Simulation summary

When PbCaBa (space group Pnma, #62) is calculated with r2SCAN, the calculated band gap is 0.5 eV.
We ran r2SCAN+D3 on Se (elemental selenium) (space group C2/m, #12) and found that its energy of formation is 0.1 eV/atom. Experimentally, Se (amorphous, vitreous) has a formation enthalpy of 5 kJ/mol, or 0.052 eV/atom (298 K).
When Cu2SnS3 (space group Cc) is calculated with r2SCAN+rVV10, the density is 4.80 g/cm³, the energy above competing phases is 21 meV/atom and the cohesive energy is 3.92 eV/atom. Experimentally, it has a density of 4.708 g/cm³ (monoclinic, X-ray density).
We ran r2SCAN on CaGeSi$_{3}$ (space group R3m, #160) and found that its volume is 22 Å³/atom.
When Cs2HfI6 (space group Fm-3m) is calculated with vdW-DF-cx, the net moment is 0.0 μB/atom.
We ran r2SCAN on LiGeIrO$_{4}$ (space group Imma, #74) and found that its density is 7.87 g/cm³ and its cohesive energy is 4.89 eV/atom.
We ran r2SCAN+U on VZrF$_{6}$ (space group R-3, #148) and found that its net moment is 0.0 μB/atom.
When ReVB$_{2}$ (space group Amm2, #38) is calculated with r2SCAN, the density is 11.43 g/cm³, the cohesive energy is 6.77 eV/atom and the states at Fermi level is 0.48 per eV per atom.
We ran PBEsol, Reuss's bound at 300 K on rock-salt rubidium chloride (space group Fm-3m, #225) and found that its Reuss bulk modulus at 300 K by PBEsol is 14 GPa. In experiments on RbCl (Fm-3m), the bulk modulus is 15.6 GPa (ultrasonic).
When NiAgCl$_{4}$ (space group P1, #1) is calculated with r2SCAN+U, the density is 3.71 g/cm³ and the energy above competing phases is 26 meV/atom.
We ran r2SCAN+U on NiNaF$_{4}$ (space group I4/mcm, #140) and found that its density is 3.76 g/cm³ and its energy above competing phases is 89 meV/atom.
We ran HSEsol on CsPbBr$_{3}$ (caesium lead bromide) (space group Pmmn, #59) and found that its calculated least direct gap is 4.18 eV, its density is 5.20 g/cm³ and its energy above competing phases is 16 meV/atom. Experimentally, CsPbBr3 (orthorhombic, Pnma) has a density of 4.86 g/cm³.
When Cu11O6 (space group C2/m) is calculated with r2SCAN, the energy of formation is -0.5 eV/atom.
We ran r2SCAN on zircon-type thorium(IV) silicate and found that its density is 6.65 g/cm³, its energy above competing phases is -19 meV/atom and its cohesive energy is 7.29 eV/atom. Experimentally, it has a density of 6.668 g/cm³ (thorite, X-ray).
We ran DD-r2SCANH with spin-orbit coupling on tetragonal bismuth(III) oxybromide and found that its calculated band gap is 3.1 eV. In experiments on it, the band gap is 2.64 eV (PbFCl type).
We ran r2SCAN+U+V (U and V by linear response) on CuO (copper monoxide) (space group P4$_{2}$/mmc, #131) (element: Cu) and found that its largest moment of an atom by r2SCAN+U+V is 0.73 μB.